Calculated properties

rev-vdW-DF2 run on V3SiC in Pnma (remark: doubtful: it includes the strain energy of another functional's geometry) finished: ΔEf = -0.61 eV atom⁻¹